Compound & Space group & Case & Method & Remark & Result \\
\hline
SrAg2Te2 & P-3m1 & - & HSE & - & atomic volume 29.6 Å3/atom \\
HfSnSe4 & Cm & - & rev-vdW-DF2 & - & atomic volume 26.5 Å3/atom \\
Sr2Ge (distrontium germanide) & Fm-3m & - & HSE & - & calculated E_g 0.77 eV \\
Er2AsO2 & I4/mmm & - & mBEEF & doubtful: it includes the strain energy of another functional's geometry & formation energy per atom -2.60 eV atom⁻¹ \\
SrNiAgGa & R3m & - & MACE-MPA-0 (machine-learned potential) & - & lowest optical-branch frequency at the BZ center (negative for an imaginary mode) 71.49 1/cm \\
SrInGeH & P3m1 & on the lattice of SrInSnH & evGW0@r2SCAN & - & calculated E_g 0.45 eV \\
COS (carbonyl sulphide) & R3m & at 3 GPa & r2SCAN+D3(BJ) & - & atomic volume 16.8 Å3/atom \\
NbW2S4 & C2/m & - & GGA-PBEsol & without LO-TO splitting & highest Γ-point phonon frequency 400 1/cm \\
K2PtS2 & Cmc2_1 & - & GGA-PBEsol & - & G_VRH 15.86 GPa; Young's modulus E in the Hill approximation 41.77 GPa; Poisson's ratio (Hill) 0.317; longitudinal wave velocity of the polycrystalline aggregate 3.583 km s⁻¹; aggregate shear-wave velocity V_S 1.856 km s⁻¹ \\
RbBr3 (rubidium tribromide) & P-1 & on the lattice of KBr3 & GGA-PBEsol & without LO-TO splitting & highest Γ-point phonon frequency 169 1/cm \\
Ga3NSb2 & I-4m2 & - & PET-OMAD-S (machine-learned potential) & - & atomic volume 21.6 Å3/atom \\
Ga3In2N4Sb & Imm2 & - & optB88-vdW & - & near-Fermi-level density of states (DOS, window half-width ≈ 0.2 eV) 0.117 states/eV per atom \\
Ga2AsBi & I-42d & - & GGA-PBEsol & - & lowest optical-branch frequency at the BZ center (negative for an imaginary mode) 42.82 1/cm; Tr(κ_L)/3 at 300 K 8.235 W m⁻¹ K⁻¹; phonon thermal conductivity perpendicular to the c-axis at 300 K 8.494 W m⁻¹ K⁻¹; c-axis κ_lat at 300 K 7.718 W m⁻¹ K⁻¹; average lattice thermal conductivity of the isotopically pure crystal at 300 K 8.263 W m⁻¹ K⁻¹ \\
Ag2Cu3Al2 & C2/m & -2% uniaxial strain along [001] & r²SCAN & - & near-Fermi-level density of states (DOS, window half-width ≈ 0.2 eV) 0.253 states/eV per atom; strain-induced change in total energy 0.430 meV atom⁻¹; uniaxial stress (tension positive) -0.206 GPa \\
Sr2Hf3S8 & C2/m & - & GGA-PBEsol & - & direction-averaged optical dielectric constant 6.616; direction-averaged n(0) 2.572 \\
BaCaSn & P-1 & - & HSE & - & near-Fermi-level density of states (DOS, window half-width ≈ 0.4 eV) 0.655 states/eV per atom; highest phonon frequency at q = 0 for the cell used in the calculation 156.0 1/cm \\